Simulation summary

Q: What does DFT (PBEsol) give for BaSrNi2Zn2Ge4 in C222?
A: The mean bond length at the Ba site for 16-fold coordination is 3.338 Å.